silver copper gallium selenide (AgCuGa2Se4) in I-4 was studied in PBE, where its cell parameter a equals 5.841 Å, its lattice parameter c equals 11.35 Å, its mass density equals 5.376 g/cm^3, its mean NN distance equals 2.481 Å, its shortest Se nearest-neighbour distance equals 2.454 Å and its longest Se bond length in the first coordination shell equals 2.633 Å.
Within r2SCAN, MoNi intermetallic in P4/mmm (biaxially strained by -0.8% in the (001) plane) is found to have a V/N of 12.9 A^3/atom.